Simulation summary

fluorinated monoclinic HfO2(-111), with 18.3 F per nm², reaction Hf* + 4 F* + 3 HCOOH(g) → Hf vacancy + HfF(HCOO)3(g) + 3 HF(g) at a top Hf atom (originally bonded to already come out onto the surface, 6.3 Å from its site, and has 6 F), in a rebuilt form of the surface, 1.31 nm² cell by rev-vdW-DF2//r²SCAN+rVV10 (remark: r2SCAN+rVV10 missed its lab check on which materials etch; the surface has many rebuilt forms, and lower ones may exist; the surface is metastable, as it has a lower form) -> ΔE_rxn per atom removed (overall reaction) 2.87 eV
reaction H2* → 2 H* on Al-terminated θ-CuAl2(001) precovered with 15.7 Al per nm², lateral cell area: 1.46 nm² by r²SCAN+rVV10//rev-vdW-DF2 (remark: the same calculation in rev-vdW-DF2 missed its lab check on clean surfaces' barriers; the surface itself rearranges) -> reverse activation energy relative to the separately adsorbed products 0.83 eV, transition-state energy relative to the gas-phase reactant 0.58 eV, difference in gas-referenced transition-state energy between the covered and clean surfaces (covered − clean) 0.07 eV
reaction Ti(CH3CH(CH3)O)(NH3)* → Ti(CH3CH(CH3)O)(NH2)* + H* on N/Ti-terminated TiN(100) by RPBE//rev-vdW-DF2 (remark: this method puts whole depositions too far uphill) -> ΔE_rxn (species adsorbed separately) -0.79 eV
Y₂O₃(s) in Ia-3, etch reaction 1/2 Y2O3(s) + 3 HCl(g) + 2 CO(g) → YCl3(CO)2(g) + 1.5 H2O(g) by RPBE//r²SCAN+rVV10 (remark: only r2SCAN+rVV10 has a lab check's verdict) -> ΔE_rxn per atom removed (overall reaction) -0.63 eV
dissociation of adsorbed cyclo[C(CC)CCHCCHCH] into cyclo[C(CC)CCCCHCH]* and H* on Ru(10-11) by rev-vdW-DF2 (remark: this method missed its lab check) -> forward activation barrier from the adsorbed reactant 1.00 eV
MoCl₅* + H* → MoCl₄* + HCl* on Mo(110) predosed to 10.7 H per nm², lateral cell area: 1.12 nm² by harmonic transition-state theory on optB88-vdW//rev-vdW-DF2 (remark: the same calculation in rev-vdW-DF2 missed its lab check on clean surfaces' barriers; the layer rearranges into a higher form than its reference, and a lower one may exist; an adsorbed state may be short-lived; it may split as it lands; a ligand has nearly left the adsorbed molecule; only an estimate, as no saddle converged; may be too fast, as any rise to the separated fragments isn't counted) -> log10 of the forward rate constant in s⁻¹ at 200 °C, per site at unit coverages -5.0, log10 of the forward rate constant in s⁻¹ at 300 °C, per site at unit coverages -1.8, log10 of the forward rate constant in s⁻¹ at 400 °C, per site at unit coverages 0.4
polar orthorhombic (Pca21) HfO2, (011) film at +2% biaxial strain, single domain, axis 1 the long one and 3 along the polarization as counted from fluorite by LDA (remark: not checked against measurements) -> piezoelectric stress coefficient e33 -1.59 C/m², piezoelectric stress coefficient e31 -2.13 C/m², piezoelectric stress coefficient e32 -1.62 C/m², piezoelectric stress coefficient e15 -0.39 C/m², piezoelectric stress coefficient e24 0.64 C/m²
a free-standing (100) film of 6 cation layers cut from brookite (Pbca) TiO2, indexed on a 9.2 × 5.4 × 5.1 Å cell, at -2% biaxial strain, bare by r²SCAN on r²SCAN+rVV10 geometries (remark: not checked against measurements; these methods wrongly put other TiO2 phases below rutile) -> energy relative to the bulk rutile (P42/mnm) phase without strain 363.7 meV per cation, energy of the equally strained crystal that it was cut from relative to the bulk rutile (P42/mnm) phase without strain -0.8 meV per cation
antipolar Pbca phase of Hf₀.₅Zr₀.₅O₂ with Mg substituted on 3.12% of the cation sites and 1.56% of the O sites vacant for charge compensation, in-plane lattice fixed to the polar phase's (111) plane at +2% biaxial strain, most stable orientation of this phase, one Zr₁₆Hf₁₅MgO₆₃ special quasirandom structure by r²SCAN+rVV10 (remark: not checked against measurements) -> theoretical Eg (counting any defect levels) 4.20 eV
gaseous Ni(PMe3)2 by PBE0-D3(BJ) -> total dipole moment 0.00 D, highest occupied molecular orbital (HOMO) energy -4.08 eV, theoretical HOMO–LUMO gap 3.82 eV, zero-point vibrational energy 599.0 kJ mol⁻¹, S°(298 K) 518 J/(mol K), wavenumber of the strongest IR-active mode in the harmonic approximation 948 1/cm
zinc-blende Si₀.₅Ge₀.₅, defect pair of B replacing Si and a vacant Si site, an ordered alloy, charge -1, spin 1, about Cs symmetry, nucleus: Ge with 3 Si at 2.42 to 2.43 Å, 3.54 Å from the atom with the most spin, mean of 2 alike by PBEsol on HSE06 geometries (remark: the isotropic part lacks core polarization) -> a_iso(⁷³Ge) -78.6 MHz, ⁷³Ge dipolar hyperfine constant T (A∥ = a_iso + 2T) -4.95 MHz
In-doped 4H-SiC (P6₃mc, 1.0×10²¹ cm⁻³, 2.08% of Si sites substituted), ordered array of neutral impurities on hexagonal (h) sites, 4 nearest-neighbor C, pure host's r2SCAN lattice, local symmetry 3m, spin-orbit coupling neglected by LAK on r²SCAN geometries (remark: the same calculation in HSE06 missed its lab check; another form is close in energy, and other methods may prefer it; the mass is rough, as the band is strongly mixed) -> optical effective mass of holes m*_opt 1.53 mₑ, ħω_p 0.955 eV
titanium disilicide in Fddd, #70, carbon trapped by the silicon vacancy, C coordinated by 3 Si and 1 Ti, vacancy formation energy included, C from CH₄ releasing H₂, removed Si referenced to elemental Si by r²SCAN+rVV10 on rescaled r²SCAN geometries (remark: not checked against measurements) -> E_sol (no ZPE) 4.27 eV, zero-point-corrected dissolution energy (zero-point term from r²SCAN) 3.69 eV
reaction Rh(EtCp)(CO)* → Rh(EtCp)* + CO* on Rh(111) by harmonic transition-state theory on r²SCAN+rVV10//rev-vdW-DF2 (remark: the same calculation in rev-vdW-DF2 missed its lab check on barriers; the slab's lower magnetic state isn't used) -> log10 k_fwd (s⁻¹) at 200 °C 11.8, log10 k_fwd (s⁻¹) at 300 °C 12.0, log10 k_fwd (s⁻¹) at 400 °C 12.1, log10(k_rev/s⁻¹) at 300 °C, per site at unit coverages 11.0
bare α-Al2O3(0001), etch step Br2(g) → Br (on 1 Al) + Br (on 1 O) (Br2 breaking its Br-Br bond), 1.37 nm² cell by r²SCAN+rVV10 -> E_HOMO − E_vac of the slab before reaction -6.70 eV, vacuum-aligned LUMO level of the starting slab -1.34 eV, shift in the cell's outward dipole moment in the adsorbed-product state, referenced to the surface before the step -0.68 e Å
W (110), bare, reaction Hf(NMe2)4 → Hf(NMe2)3* + NMe2* (Hf(NMe2)4 = tetrakis(dimethylamido)hafnium) at a full inhibitor layer of iodoethane (bound by EtI → C2H4* + I* + ½ H2; 2.7 per nm²), supercell area 1.48 nm², p_gas = 10 Pa by transition-state theory on rev-vdW-DF2//r²SCAN+rVV10 (remark: not checked against measurements; from a constrained structure, not a true saddle; the inhibitors move aside, over an unknown barrier; the product can fall back, so it assumes a further step that takes 1 s; the top may be a constrained point on the way into the layer; with estimated vibrations) -> log10 of the net turnover frequency in s⁻¹ at 150 °C, neglecting competing reactions -13.9, log10 of the net turnover frequency in s⁻¹ at 250 °C, neglecting competing reactions -15.0, log10 of the net turnover frequency in s⁻¹ at 350 °C, neglecting competing reactions -15.8